First-principles data

Crystal & Space group & Case & Method & Work function φ [eV] \\
\hline
AsBiPd(001) surface & P2$_1$3 & film 9.5 angstroms in thickness & PBEsol & 4.42 \\
Ni2AuZn & Pmmn & (100) surface, 4.2 Å film & r2SCAN & 4.95 \\